At the BEEF-vdW on rev-vdW-DF2 geometries level, an ordered monolayer of the alcohol C4H10O (R-OH → RO* + ½ H2, R = butyl) on pristine (100) facet of Cu (2-molecule cell, 4.51 molecules/nm²) (remark: this kind of calculation missed its lab check; such changes were mostly too negative) shows a work function difference (coated minus uncoated) of -1.00 eV.

According to PBEsol on r²SCAN geometries, tin diffusion by exchange with a vacancy in CHf (space group Fm-3m) (replacing carbon, with a carbon-site vacancy as its partner) (remark: not checked against measurements) has a vacancy–solute binding energy, positive for attraction of 0.18 eV.

At the r²SCAN on r²SCAN+rVV10 geometries level, a free-standing (001) film of 6 cation layers cut from tetragonal (P42/nmc) HfO2 (indexed on a 3.6 × 3.6 × 5.2 Å cell, bare) (remark: not checked against measurements; it may have no barrier to the lower form; only metastable) shows a surface energy (mean of both faces) of 1.49 J/m², an energy with respect to the bulk monoclinic (P21/c) phase of 540.4 meV per cation and a size of the vacuum-level shift from one face to the other of 0.00 eV.

At the ωB97M-V/SMD//B3LYP-D4 level, Si(SiH3)3-Cl + OH⁻ (Si-Cl cleavage in water, cluster model of halogen-etched Si) (explicit solvation by 2 extra waters, 1 molar etchant, direct channel, not via an adduct) (remark: this method missed its lab check; no saddle was found, so a constrained structure stands in for it) shows an electronic energy of the transition state relative to the separated reactants, Si-O forms, Si-Cl breaks and H transfer of -22.0 kJ mol⁻¹.

According to r2SCAN meta-GGA, Zr-substituted GaN (P63mc, Ga-site dopant fraction 1.39%, dopant density 6.1×10²⁰ cm⁻³) (neutral dopants on a regular lattice, r2SCAN cell of the dopant-free crystal, SOC off) (remark: not checked against measurements) has a penetration of the Fermi level into the conduction band of the impurity-free host with as many electrons in a uniform positive background of 0.970 eV.

At the PBE0-D3(BJ)/SMD//B3LYP-D4 level, SiH(SiH3)(OH)-SiH3 + H2O2 + F⁻ in water, oxidation at the Si-Si bond (cluster model of silicon) (3 more explicit waters, c(etchant) = 1 mol/L, etchant preassembled, oxidation in multiple steps) (remark: this method missed its lab check) shows a Gibbs energy change ΔG for forming the prereaction complex from the separated reactants at 25 °C of 2.6 kJ mol⁻¹, a G_rel of the Si–O bond-forming, H-transfer transition state TS1 (25 °C, zero at separated reactants) of 63.4 kJ mol⁻¹, a free energy ΔG of the reaction intermediate referenced to infinitely separated reactants (adduct, 25 °C) of 42.8 kJ mol⁻¹, a free energy of the second transition state (Si–O bond forming, Si–Si and O–O bonds breaking, hydrogen transfer) with respect to the isolated reactants at 25 °C of 59.8 kJ mol⁻¹ and a free energy of the product complex with respect to the isolated reactants at 25 °C of -487.0 kJ mol⁻¹.

At the DFT (PBEsol) level, the band of the umbrella of CH3 bonded to Mo (one mode per cell) at the reacting site after the step O-MoCl4* + AlMe3 → O-MoMeCl3* + AlMe2Cl (earlier: MoCl5 binds at O-H and loses Cl as HCl) on α-cristobalite SiO2(101) surface with 4.9 single silanol groups per nm² (1.6 nm² per periodic cell) (remark: not checked against measurements; the product may have lower forms) shows an IR intensity per cell with the field normal to the surface of 9.3 km/mol.

At the LAK with a full core hole on r²SCAN geometries level, an O atom (neighbours In at 2.06 Å (which has 5 O), In at 2.09 Å (6 O), In at 2.15 Å (6 O)) in indium zinc oxide (amorphous, 2 In per 1 Zn) (pristine, quenched model 7, 1 eV broadening, energies calibrated against the measured ZnO peak) (remark: such values missed their lab check; a learned potential made the glass) shows an onset energy of the oxygen K-edge NEXAFS spectrum at the 0.25 Mb level of 531.33 eV, an absorption-weighted mean photon energy ⟨E⟩ at the O K edge from 528 to 548 eV of 538.29 eV, an energy of the 1st of 3 peaks in the oxygen K-edge X-ray absorption spectrum of 533.6 eV, an O K-edge absorption peak energy (2nd of 3 peaks) of 541.4 eV and an O K-edge XAS peak energy E_peak (3rd of 3) of 544.7 eV.

At the ωB97M-V//ωB97X-D3(BJ) level, the insertion reaction HfF4 + SiF2 → Hf(SiF3)F3 in the gas phase (remark: this method missed its lab check on transition metals' reaction enthalpies; a species has a lower isomer) shows an enthalpy change of the reaction at 298 K of -45.2 kJ mol⁻¹, a Gibbs free energy of reaction at 100 °C and 1 bar of 12.2 kJ mol⁻¹, a Gibbs free energy of reaction at 200 °C and 1 bar of 28.6 kJ mol⁻¹, a Gibbs free energy of reaction at 300 °C and 1 bar of 45.1 kJ mol⁻¹ and a Gibbs free energy of reaction at 400 °C and 1 bar of 61.6 kJ mol⁻¹.

According to r²SCAN+rVV10 on rev-vdW-DF2 geometries, an ordered monolayer of the phosphonic acid C11H26NO3P (R-PO(OH)2 → RPO3H* + H*, R = 11-aminoundecyl, H* on a surface anion) on bare rutile SnO2(110) (3.11 molecules per nm², 2 per cell) (remark: not checked against measurements; sensitive to the slab's thickness; a proton has passed between the heads, so the equation gives their average form) has a reaction energy per molecule relative to the uncoated surface and gas-phase molecules (negative = favorable) of -4.65 eV.

At the r²SCAN on r²SCAN+rVV10 geometries level, a Ru atom (bonded to 4 C, and to 2 Si and 2 Ti of the surface) of intact adsorbed RuCp2 on bare (001) surface of C54-TiSi2 (0.64 nm⁻² coverage) (remark: the thin slab distorts; the surface is metastable, as it has a lower form; partly dissociated, with a bond stretched by over 18%; a bond of the surface opens) shows a net Bader charge of the ruthenium atom in the ground state of -0.64 e, a q_Bader(Ru) with the core hole (hole charge included) of -0.80 e and an adsorbate Bader electron gain in the core-hole state (overstates charge transfer) of 0.97.

According to HSE06 hybrid DFT, Cl on N's site beside Cl on N's site in free-standing monolayer h-BN (remark: a lower bound, as the guest's own compounds aren't counted; not checked against measurements) has a formation energy at q = 0 under boron-rich conditions with Cl2 gas as the chlorine source of 2.60 eV and a formation energy at q = 0 under nitrogen-rich conditions with Cl2 gas as the chlorine source of 7.94 eV.

At the DFT (PBEsol) level, 3-atom magnesium cluster on the (111) surface of rhodium (most stable configuration found, no reaction with the surface) (remark: the same calculation in r2SCAN+rVV10 missed its lab check) shows an energy gain per atom on clustering of isolated adatoms (positive if clustering is favorable) of -0.05 eV, a binding energy of one atom to the rest of the adsorbed cluster, relative to an isolated adatom (positive if bound) of -0.04 eV, a formation energy per atom relative to the bulk metal of -0.97 eV and an E_b = (E_slab + n E_atom − E_cluster/slab)/n of 2.69 eV.

According to r2SCAN meta-GGA, a complex of arsenic substituting for nitrogen and arsenic substituting for nitrogen in wurtzite GaN (total magnetic moment 1 μB for q = +1 and 0 μB for q = 0) (remark: such barriers missed their lab check, and real ones can be far lower) has a classical activation energy for electron capture at charge +1, from the CC diagram of 0.37 eV, a nonradiative electron capture barrier in the Marcus approximation, charge state +1 before capture of 0.58 eV, a classical barrier to hole trapping by the defect in charge state 0, from configuration-coordinate curves of 0.08 eV and a Marcus barrier for valence-band hole capture by the 0 charge state of 0.04 eV.

At the RPBE//r²SCAN+rVV10 level, the etch step (*Si)2SiF2 + Br2(g) → (*Si)SiBrF2 + *SiBr (Br2 breaking the Si-Si back bond; once the site has reacted with 1 F2) on silicon (100) surface in the 2×1 reconstruction with one fluorine atom at each end of every dimer (A_cell = 1.18 nm²) (remark: r2SCAN+rVV10 missed its lab check on barriers; a lower path may exist) shows a forward barrier from the adsorbed state of 0.81 eV, a transition state energy E_TS referenced to the free reactants of 1.00 eV, a backward barrier of 1.01 eV and an effective barrier (largest energy rise from an earlier to a later state along the pathway) of 1.00 eV.

At the r2SCAN meta-GGA level, an O atom (bonded to 2 In and 1 Ga at 1.80 to 2.19 Å) in In-Ga-Zn oxide (amorphous, 3:2:1 metal atomic ratio) (quenched sample no. 8, free of defects) (remark: such values missed their lab check; a learned potential made the glass) shows a ¹⁷O quadrupole coupling constant (C_Q) of 4.80 MHz and a quadrupolar asymmetry parameter η_Q of 0.49.

According to HSE06 on r²SCAN geometries, CeO2 (space group Fm-3m) (fluorite structure, (001)[100] shear, other stress components relaxed) (remark: past the first instability in r2SCAN; on a coarse k-mesh that may miss the band edges) has a band gap at the r2SCAN maximum stress of 3.68 eV.

According to LAK on r²SCAN geometries, an O atom (bonded to 2 Ga and 1 Zn; 3.08 Å from the defect) at interstitial H (charge -1; as H on metal; nearest metals Ga at 1.6 Å, Ga at 2.7 Å, Zn at 2.8 Å, Zn at 3.0 Å and Ga at 3.0 Å) in gallium zinc oxide (amorphous, 2 Ga per 1 Zn) (remark: such values missed their lab check; a learned potential made the glass; usually not the lowest form at this charge; includes a lasting rearrangement of the glass) has a ¹⁷O quadrupole coupling constant (C_Q) of 4.91 MHz.

According to HSE06 hybrid DFT, Pd on Ga's site in CuAu-I ordered InGaAs2 (space group P-4m2) (an ordered alloy, in its lowest form at each charge) (remark: the spin is unsure; a charge isn't stable at this strain; not checked against measurements) has a strain-induced shift in formation energy under -2% in-plane biaxial strain on (001), q = +1, E_F = E_VBM of 176 meV, a strain-induced shift in formation energy under +2% in-plane biaxial strain on (001), q = +1, E_F = E_VBM of -143 meV and a formation energy at -1% strain under uniaxial stress along [100] (tetragonal axes) relative to the unstrained crystal, charge state +1, energetically most favourable orientation, Fermi level at the valence band maximum of 13 meV.

At the r2SCAN meta-GGA level, a Ga atom (bonded to 4 O; 3.65 Å from the defect) at an O vacancy (charge 0; the missing O was bonded to 2 Ga and 1 Zn; nearest metals Ga at 1.5 Å, Ga at 1.6 Å, Zn at 2.3 Å, Zn at 3.3 Å and Ga at 3.6 Å) in gallium zinc oxide (amorphous, 1 Ga per 1 Zn) (remark: such values missed their lab check; a learned potential made the glass) shows a ⁷¹Ga C_Q of 15.9 MHz and a quadrupolar asymmetry parameter η_Q of 0.56.

At the r²SCAN+rVV10 level, the reaction La-O + NH3 → La-NH2 + H-O of one molecule with one La-O bond in amorphous La2O3 (at one 2.46 Å bond picked as typical, with the attacked La bonded to 7 O, and the leaving O to 4 La at angles of 104°, 106° and 135° to the bond, in the product) (remark: a learned potential made the glass; other bonds change too; the attacked bond doesn't fully break) shows a Bader charge on La at the site of attack of 2.09 e, a Bader charge on the leaving O atom of -1.36 e, an AIM charge on the nitrogen atom from the reactant molecule of -1.46 e and an atoms-in-molecules (AIM) net charge of the transferred hydrogen of 0.58 e.

At the PBEsol on r²SCAN geometries level, rhodium diffusion by exchange with a vacancy in NTa (space group P-6m2) (N-site species + V_N pair, chemical-potential range cut off by elemental precipitation or spontaneous vacancies, stability against other compounds not imposed) (remark: the same calculation in r2SCAN missed its lab check; diffusion in real samples may be far faster) shows a diffusion activation energy at the equilibrium vacancy concentration under Ta-rich conditions of 5.13 eV and a diffusion activation energy at the equilibrium vacancy concentration under N-rich conditions of 7.79 eV.

According to HSE06 hybrid DFT, 12.5 cation% Ce-substituted m-phase ZrO2 (P21/c) with sequential dopant filling of contiguous cation layers stacked along the a direction of the polar phase (fully relaxed Zr28Ce4O64 supercell) has a ⟨ε^S⟩, static relative permittivity of 20.8, a lowest principal static κ at fixed strain of 17.8, an intermediate principal value of the clamped static dielectric tensor of 21.4 and an ε_max^S (static, largest principal value) of 23.2.

At the r²SCAN+rVV10 level, a C atom (in a molecule with no bond to the surface; bonded to 3 C and Pt) of intact adsorbed Pt(MeCp)Me3 on hydroxylated α-Al2O3(0001), with 15.3 bridging OH per nm² (coverage 0.73 per nm²) shows a d_min(C–C) of 1.42 angstrom, a max. C-C bond distance of 1.49 angstrom, a bond length d(C-Pt) of 2.35 angstrom and a perpendicular height above the outermost heavy atom of the adsorbate-free substrate of 3.7 angstrom.